Compound; Symmetry; experiment; Functional; a-axis lattice constant [Å]; Lattice constant c [Å]
FeGa₃; P4₂/mnm, #136; a = 6.263, c = 6.556 Å (tP16); B3LYP; 6.268; 6.615